{"compound": "CaZrSe3", "space_group": "Pnma", "method": "DFT (r2SCAN)", "volume per atom [Å^3/atom]": 25.1}
{"compound": "Na6Si2O7", "space_group": "P2/c, #13", "system": "+2% (001) biaxial strain, out-of-plane dimension fixed", "method": "r²SCAN+D3(BJ)", "theoretical E_gap [eV]": 3.81}